Computed values

At the PBEsol ΔSCF on r2SCAN+rVV10 geometries level, a surface In atom (bonded to 2 P, and to N of the adsorbate; 0.7 Å below the adsorbate-free surface's top heavy atom) beside reacted NF3 (split into N (on In and P), 2 × F (on P) and F (on In)) on clean InP(110) surface (adsorbate coverage of 0.68 per nm²) (remark: its lab check passed, but had no case like this; other products may be lower) shows an In 3d5/2 CLS relative to the substrate component of 0.70 eV.
According to r2SCAN+rVV10, an O atom (bonded to Ru; accepting an H bond from N; one of 2 alike) of intact adsorbed RuO4 on NH/TiN(111) (1 ML, bulk-continuation N sites) (adsorbate coverage of 1.08 per nm²) (remark: an idealized termination; a bond of the surface opens) has a bond distance R(O–Ru) of 1.71 Å, a H···A distance as acceptor A in N–H···A of 2.17 Å and a vertical distance above the highest heavy atom of the adsorbate-free surface of 3.0 Å.
According to PBEsol ΔSCF on r2SCAN geometries, the complex formed by Si substituting for Ga and a vacancy on the As sublattice in CuAu-type InGaAs2 (In and Ga in alternate (001) planes (the real alloy is mostly random), charge 0, atom: Si with 3 As at 2.44 to 2.47 Å, part of the defect) (remark: such values missed their lab check; one k-point can split like atoms by about 0.3 eV; the frozen core may make Si's shifts 10 to 20% too large) has a Si 2p core-level binding energy shift relative to substitutional Si on the Ga site in charge state +1 of -1.23 eV.
At the RPBE level, diffusion of the N vacancy along the Σ5 (310)[001] symmetric tilt grain boundary in rock-salt ZrN (remark: not checked against measurements) shows a migration barrier Em, [001] direction of 1.95 eV, a migration barrier Em, [1-30] direction of 2.24 eV, a lowest activation energy for migration along the boundary minus that in the bulk of -1.27 eV and a migration barrier in the easiest direction minus the bulk's, plus the segregation energy of -1.59 eV.
According to ωB97M-V/SMD//B3LYP-D4, the aqueous cleavage of the Si-Si bond of Si(OH)-Si at a corner of a ten-atom cage cut from silicon and capped with H, as on a (111) face (a cluster model of silicon) by acid hydrolysis with H3O⁺ (direct mechanism with no adduct intermediate, 3 additional explicit waters, etchant concentration 1 mol/L) (remark: this method missed its lab check; probably too high, as the hydronium must stay beside the bond) has a gas-phase electronic energy component of the Gibbs free energy of activation at 25 °C of 231.5 kJ/mol, a continuum solvation correction ΔΔG_solv to the free-energy barrier at 25 °C of -145.6 kJ/mol, a vibrational zero-point term in the activation Gibbs energy at T = 25 °C of 6.9 kJ/mol, a ΔH_therm contribution to ΔG‡(25 °C) of -6.5 kJ/mol and an activation entropy term −TΔS‡ at 25 °C of 68.0 kJ/mol.
According to PBEsol on HSE06 geometries, the complex formed by F substituting for O and Y substituting for Hf in polar orthorhombic HfO2 [Pca21, no. 29] (charge -1, spin 1/2, on the O site with 3 Hf at a mean 2.10 Å, about C1 symmetry, nucleus: Y with 7 O at 2.14 to 2.91 Å and 1 F at 2.36 Å, part of the defect, 3.88 Å from the atom with the most spin) (remark: this charge is never the stable one; the electron may be partly the host's own) has a local spin population from Voronoi analysis of 0.003 electrons.
At the r2SCAN level, a Zn atom (bonded to 4 O; 2.63 Å from the defect) at interstitial H (charge +1; as a hydroxyl; nearest metals Ga at 2.4 Å, Zn at 2.6 Å, In at 3.0 Å, Ga at 3.1 Å and Zn at 3.3 Å) in amorphous In-Ga-Zn oxide (In:Ga:Zn = 1:3:2) (remark: not checked against measurements; a learned potential made the glass; without the cell's charged background, about 0.2 eV higher per unit of positive charge; with the core hole its sign may differ) shows an initial-state Zn 1s core-level shift (CLS) from the mean Zn binding energy in the defect-free film of 0.13 eV and a Zn 1s binding energy shift in the initial-state approximation, relative to the same atom without the defect of 0.21 eV.
At the HSE06 (partly with r2SCAN force constants) + T-matrix and Boltzmann transport level, Gd substituting for In in bixbyite In2O3 (C2 site of the In sublattice, no net charge, 1x10^20 defects per cm^3) (remark: the same calculation in r2SCAN missed its lab check) shows a 200 K lattice thermal conductivity of 20.3 W/(m·K), a 400 K lattice thermal conductivity of 8.93 W/(m·K) and a 600 K lattice thermal conductivity of 6.04 W/(m·K).
According to HSE06 on r2SCAN geometries, a Zn atom (bonded to 4 O; 2.72 Å from the defect) at an O vacancy holding two H (charge +2; as one H on metal and a hydroxyl; the missing O was bonded to 4 Zn; nearest metals Zn at 1.9 Å, Zn at 2.0 Å, Zn at 2.2 Å, Zn at 2.4 Å and Zn at 2.7 Å) in a-In-Zn-O (cation ratio In:Zn = 1:5) (remark: such values missed their lab check; a learned potential made the glass) has a QCC C_Q for Zn-67 of 9.7 MHz.
At the PBEsol level, V at the Σ9 (114)[1-10] symmetric tilt grain boundary in bcc Mo (one solute atom per 0.84 nm²) (remark: only its sign in r2SCAN was checked against measurements) shows a solute-induced change in the work of separation per solute atom in the Rice-Wang model, lowest-energy site on either fracture surface (negative = embrittling) of 0.12 eV.
At the LDA level, a CuInP2S6-type monolayer of AgGaP2Se6 (relaxed from a polar start) (remark: not checked against measurements; it has no polar well) shows a lattice constant of 6.262 Å, a distance between the top and bottom atomic planes of 3.39 Å and a vacuum-to-vacuum electrostatic potential step (top minus bottom) of 0.001 V.
At the r2SCAN level, an O atom (bonded to 1 In and 2 Ga; 3.18 Å from the defect) at an O vacancy holding one H (charge -1; as H on metal; the missing O was bonded to 1 In and 3 Ga; nearest metals In at 1.5 Å, Ga at 1.7 Å, Ga at 2.1 Å, Ga at 2.7 Å and Ga at 3.0 Å) in a-In-Ga-O (cation ratio In:Ga = 1:1) (remark: such values missed their lab check; a learned potential made the glass; metals trap two of the electrons, and in HSE06 such forms are almost never as stable as charge +1; includes a lasting rearrangement of the glass) shows an electric quadrupole coupling constant C_Q of the O-17 nucleus of 4.67 MHz and a quadrupolar asymmetry parameter ηQ of 0.53.
According to r2SCAN, rock salt AlN with Ga on 8.33% of the cation sites and Gd on 8.33% of the cation sites (stress-free, one quasi-random Al40Ga4Gd4N48 cell) (remark: not checked against measurements) has a cell length a of 4.168 Å.
At the r2SCAN+rVV10 with HSE06 band edges level, Bi substituting for Ge in cristobalite-like GeSe2 [I-42d, no. 122] (remark: this method missed its lab check) shows a highest stable charge q of 1 e and a q_min (lowest stable charge state) of -1 e.
At the r2SCAN level, a Ga atom (bonded to 4 O; 2.31 Å from the defect) at interstitial H (charge -1; as a hydroxyl; nearest metals Ga at 2.3 Å, Zn at 2.4 Å, In at 2.9 Å, Zn at 3.1 Å and In at 3.3 Å) in amorphous oxide with a metal composition of In:Ga:Zn = 2:1:2 (remark: such values missed their lab check; a learned potential made the glass; the structure isn't a minimum in HSE06; metals trap two of the electrons, and in HSE06 such forms are almost never as stable as charge +1; includes a lasting rearrangement of the glass; the sign means little, as η is near 1) shows a quadrupole interaction constant C_Q of the ⁷¹Ga nucleus of 7.1 MHz and a quadrupolar asymmetry parameter ηQ of 0.90.
According to HSE06, Hf on La's site next to Zr on La's site in hexagonal La2O3 [P-3m1] (charge +1, spin 1/2, about Cs symmetry, nucleus: Zr with 5 O at 2.05 to 2.16 Å, part of the defect and with the most spin) (remark: this charge is never the stable one; the isotropic part lacks core polarization) has an axial hyperfine parameter b of ⁹¹Zr (defined by A∥ = a + 2b) of -7.33 MHz.